## Ti₂Mo₂CN [I-4m2], (100) surface, 4.2 Å thick film
RPBE results
remark: doubtful: it includes the strain energy of another functional's geometry
specific surface energy: 1.71 J/m^2

## tungsten diarsenide (WAs₂) [C2/m], (100) surface, 8.0 Å thick film
WC results
remark: doubtful: it includes the strain energy of another functional's geometry
specific surface energy: 1.45 J/m^2

## rubidium graphite (RbC₈) [P6/mmm], (10-10) surface, 4.3 Å thick film
DFT-PBE results
specific surface energy: 1.85 J/m^2

## Na2CdPb [F-43m], (110) surface, 5.3 Å film
DFT (LDA) results
remark: doubtful: it includes the strain energy of another functional's geometry
specific surface energy: 0.44 J/m^2

## tantalum pentoxide (Ta₂O₅) [Cmmm], (010) surface, 19.5 Å thick film
PET-OMat-S (machine-learned potential) results
specific surface energy: 0.62 J/m^2

## Ta₂AsP [Imm2], (010) surface, 5.1 Å thick film
MACE-MPA-0 (machine-learned potential) results
specific surface energy: 2.21 J/m^2

## ReTe2 [Pa-3], (110) surface, 9.2 Å film
DFT-PBEsol results
specific surface energy: 0.91 J/m^2

## Ga₄P₂AsSb [R3m], (11-20) surface, 4.0 Å thick film
MACE-MPA-0 (machine-learned potential) results
specific surface energy: 0.48 J/m^2